Computed values

- Co3Pt2Ni3 (Pmmm): EAM (force field) volume 11.6 Å³ per atom